Simulation summary

- C15 TaCo2, dilute Pt dopant: r2SCAN meta-GGA (remark: it replaces Ta) heat of solution ΔH_sol at the solubility limit -0.37 eV, solute-induced volume change -2.5 Å³ per solute atom
- alpha-Al2O3 (space group R-3c), H at an interstitial site complexed with a missing Al atom (H_i–V_Al): HSE06 hybrid DFT (remark: the host may rearrange around v_Al–H_i(+2); shallow levels aren't counted) max. stable charge state 2 e